Computed values

the aqueous Al–As oxidation reaction between Br₂ and the AlCl₂(H₂O)–AsH₂ molecular cluster model of AlAs (3 extra explicit H2O, [etchant] = 1 M, multistep oxidation pathway) was studied in ωB97M-V/SMD//B3LYP-D4 (remark: this method missed its lab check; includes the metal's uptake of water; the metal may hold too few waters), where its ΔG(separated reactants → reactant complex) at 25 °C equals -0.4 kJ/mol, its Gibbs energy of the intermediate relative to the separated reactants (with the bond whole and no new group other than water on the metal after the oxidant has split, 25 °C) equals -251.5 kJ/mol, its Gibbs energy of the Al–As cleavage transition state (TS2) at 25 °C measured from the reactants at infinite separation equals -249.0 kJ/mol and its relative Gibbs energy of the post-reaction complex (25 °C, separated reactants as zero) equals -293.4 kJ/mol.
the Ga-O bond-breaking step in the aqueous H<sub>3</sub>PO<sub>4</sub> etching of In, Ga, Zn or Sn oxide (e.g. IGZO or ITO, modeled by the Ga(OH)<sub>2</sub>(H<sub>2</sub>O)-OZn(OH)(H<sub>2</sub>O)<sub>2</sub> cluster) (3 extra explicit H2O, [etchant] = 1 M, direct route, no adduct) was studied in ωB97M-V/SMD//B3LYP-D4 (remark: this method missed its lab check; includes the metal's uptake of water; the metal may hold too few waters; forms with a further bridge, which can be much lower, were left out), where its ΔG(separated reactants → reactant complex) at 25 °C equals -59.5 kJ/mol, its G<sub>rel</sub>(TS) referenced to separated reactants, Ga-O bond making, Ga-O bond breaking plus H transfer, 25 °C equals -20.0 kJ/mol and its relative Gibbs energy of the post-reaction complex (25 °C, separated reactants as zero) equals -67.9 kJ/mol.